Calculated properties

MACE-MPA-0 (machine-learned potential) gives the point defect Ni_Zr^{0} in Zr3Ni3Sb4 (I-43d) (relative to the pure elements, supercell of 40 atoms) an E_f of 2.59 eV. DFT (PBE) predicts that the point defect V_Si^{0} in SnSiO4 (P-42_1m) (relative to the pure elements, supercell of 24 atoms) has an E_f of 12.99 eV. SevenNet-l3i5 (machine-learned potential) gives the point defect V_As^{0} in C2As2Te (P-3m1) (relative to the pure elements, supercell of 35 atoms) (remark: doubtful: it includes the strain energy of another functional's geometry) an E_f of 3.36 eV. DFT (PBE) gives the point defect V_O^{0} (site 6 of 6) in Pb3ZrTi2O9 (P4mm) (relative to the pure elements, supercell of 30 atoms) an E_f of 4.99 eV. PBE+D3(BJ) gives the point defect V_S^{0} in In2SeS (P-3m1) (relative to the pure elements, supercell of 32 atoms) an E_f of 2.56 eV. PET-OMat-S (machine-learned potential) predicts that the point defect V_Al^{0} (site 2 of 2) in GaAl2N3 (P6_3mc) (relative to the pure elements, supercell of 48 atoms) has an E_f of 8.66 eV. r²SCAN+SOC gives the point defect Vac_Hf^{0} (13-fold site) in Hf2V2GeSi (P4mm) (relative to the pure elements, supercell of 24 atoms) (remark: doubtful: it includes the strain energy of another functional's geometry) an E_f of 4.71 eV. revPBE+D3(BJ) gives the point defect V_Al^{0} in B8 aluminium arsenide (As-rich limit, 72-atom supercell) (remark: doubtful: it includes the strain energy of another functional's geometry) an E_f of 1.49 eV.